DFT results

At the HSE06 with spin-orbit coupling where it matters, at 300 K level, InAl₂As₃ [Cmc2₁, no. 36] (carriers: holes) shows a HSE06 density-of-states hole mass mdh of 0.49 m_e. At the HSE06 with spin-orbit coupling where it matters, at 300 K level, TlSe-type TlInS2 [I4/mcm] shows a HSE06 density-of-states hole mass mdh of 0.79 m_e. At the HSE06 with spin-orbit coupling where it matters, at 300 K level, BeAl₄P₄Se [Pmn2₁, no. 31] (carriers: holes) shows a HSE06 density-of-states hole mass mdh of 0.99 m_e. According to HSE06 with spin-orbit coupling where it matters, at 300 K, ZnBeS₂ [Pna2₁, no. 33] has a HSE06 density-of-states hole mass mdh of 1.01 m_e.